First-principles data

Q: What does DD-PBE0 on HSE06 geometries give for the Y_Zr–Nb_Zr complex in monoclinic ZrO2 (space group #14) (charge -1, spin 1/2, about C1 symmetry, nucleus: Zr with 7 O at 2.05 to 2.28 Å, 3.42 Å from the atom with the most spin) (remark: hardly checked against measurements for such a metal; the isotropic part is numerically unsure by about 3 MHz; the isotropic part lacks core polarization)?
A: The isotropic ⁹¹Zr hyperfine coupling a is -11.2 MHz.

Q: What does DFT-HSE06 give for the F_O–F_O complex in HfZrO4 (space group #7) (polar orthorhombic phase, Hf and Zr in alternate (001) planes, charge +1, spin 1/2, on the O site with 1 Hf and 2 Zr at a mean 2.11 Å and the O site with 2 Hf and 1 Zr at a mean 2.11 Å, about C1 symmetry, nucleus: Zr with 5 O at 2.13 to 2.22 Å and 2 F at 2.18 to 2.33 Å, with the most spin) (remark: hardly checked against measurements for such a metal; this charge is never the stable one; much of the isotropic part may be the PAW potential's error; the isotropic part is numerically unsure by about 3 MHz; the orbital term is left out, and may be large; the isotropic part lacks core polarization)?
A: The isotropic ⁹¹Zr hyperfine coupling a is 94.9 MHz.

Q: What does r2SCAN on HSE06 geometries give for the Zr_Ga–Li_Ga complex in monoclinic Ga2O3 (charge +1, spin 1, on the Ga site with 4 O at a mean 1.84 Å and the Ga site with 6 O at a mean 2.00 Å, about C1 symmetry, nucleus: Zr with 6 O at 2.03 to 2.17 Å, part of the defect, 4.85 Å from the atom with the most spin) (remark: the isotropic part is numerically unsure by about 3 MHz; the isotropic part lacks core polarization; in a test radical the isotropic part was over 25% off the all-electron value)?
A: The isotropic ⁹¹Zr hyperfine coupling a is 0.01 MHz.

Task: estimate the r2SCAN on HSE06 geometries result for the Zr_Hf–Al_Hf complex in monoclinic HfO2 (charge 0, spin 1/2, about C1 symmetry, nucleus: Zr with 7 O at 2.05 to 2.42 Å, part of the defect, 4.75 Å from the atom with the most spin) (remark: a lower, rearranged state exists; the isotropic part is numerically unsure by about 3 MHz; the isotropic part lacks core polarization; in a test radical the isotropic part was over 25% off the all-electron value).
Answer: isotropic ⁹¹Zr hyperfine coupling a 0.16 MHz

Q: What does r2SCAN on HSE06 geometries give for the Y_Zr–F_O complex in tetragonal ZrSiO4 (space group #141) (charge +1, spin 1/2, about C1 symmetry, nucleus: Zr with 8 O at 2.07 to 2.31 Å, 2.2 Å from the atom with the most spin) (remark: the isotropic part is numerically unsure by about 3 MHz; the isotropic part lacks core polarization; in a test radical the isotropic part was over 25% off the all-electron value)?
A: The isotropic ⁹¹Zr hyperfine coupling a is 7.62 MHz.

Task: estimate the PBEsol on HSE06 geometries result for the Zr_La–N_O complex in hexagonal La2O3 (charge +1, spin 1/2, on the O site with 6 La at a mean 2.73 Å, about C1 symmetry, nucleus: Zr with 5 O at 2.05 to 2.22 Å and 1 N at 2.34 Å, part of the defect, 2.34 Å from the atom with the most spin) (remark: this charge is never the stable one; the isotropic part is numerically unsure by about 3 MHz; the isotropic part lacks core polarization).
Answer: isotropic ⁹¹Zr hyperfine coupling a 7.84 MHz

Task: estimate the DFT-HSE06 result for Zr on In's site next to interstitial O in bixbyite In2O3 (space group Ia-3) (charge 0, spin 1/2, on the In site with 6 O at a mean 2.19 Å, about C1 symmetry, nucleus: Zr with 7 O at 2.01 to 2.23 Å, part of the defect, 2.01 Å from the atom with the most spin) (remark: this charge is never the stable one; the isotropic part is numerically unsure by about 3 MHz; the isotropic part lacks core polarization).
Answer: isotropic ⁹¹Zr hyperfine coupling a 12.6 MHz

Task: estimate the r2SCAN on HSE06 geometries result for the Zr_Al–La_Al complex in sapphire (Al2O3) (charge -1, spin 1, about C1 symmetry, nucleus: Zr with 6 O at 2.08 to 2.24 Å, part of the defect and with the most spin) (remark: hardly checked against measurements for such a metal; much of the isotropic part may be the PAW potential's error; the isotropic part is numerically unsure by about 3 MHz; the orbital term is left out, and may be large; the isotropic part lacks core polarization; in a test radical the isotropic part was over 25% off the all-electron value).
Answer: isotropic ⁹¹Zr hyperfine coupling a 43.2 MHz